First-principles data

Compound & Symmetry & System & Method & Remark & Result \\
\hline
LaPtGa & P-62m & (11-21) face & RPBE & - & RPBE ΔE$_{ads}$(*H) -0.27 eV \\
Ni$_{4}$SiP & Pmc2$_{1}$ & (010) face & RPBE & - & RPBE ΔE$_{ads}$(*H) -0.39 eV \\
CdI2-type zirconium ditelluride & - & (0001) face & RPBE & - & RPBE ΔE$_{ads}$(*H) 0.96 eV; ΔE_CO* (RPBE) -0.01 eV; ΔE(*H) − ΔE(*CO) (GGA-RPBE) 0.97 eV \\
NdNiSi2 & Cmcm & (131) surface & RPBE & - & RPBE ΔE$_{ads}$(*H) -0.14 eV; RPBE ΔE$_{ads}$(*N) -0.57 eV; hydrogen adsorption energy minus nitrogen adsorption energy calculated with the RPBE functional 0.43 eV \\
DyIrGe$_{2}$ & Immm & (105) face & RPBE & - & RPBE ΔE$_{ads}$(*H) -0.26 eV; ΔE_CH$_{3}$* (RPBE) 0.58 eV; ΔE(*H) − ΔE(*CH$_{3}$) (GGA-RPBE) -0.83 eV \\
NpAl$_{2}$Si & P4/mmm & (111) face & RPBE & - & RPBE ΔE$_{ads}$(*H) -0.30 eV; ΔE_CO* (RPBE) -0.93 eV; ΔE(*H) − ΔE(*CO) (GGA-RPBE) 0.63 eV \\
FeB-type zirconium monogermanide & - & (210) face & RPBE & - & RPBE ΔE$_{ads}$(*H) -0.08 eV; RPBE ΔE$_{ads}$(*N) -0.44 eV; hydrogen adsorption energy minus nitrogen adsorption energy calculated with the RPBE functional 0.35 eV \\
NiCuZn & Imm2 & (110) face & RPBE & relaxed again to a volume 8% larger than its try's & RPBE ΔE$_{ads}$(*H) -0.19 eV \\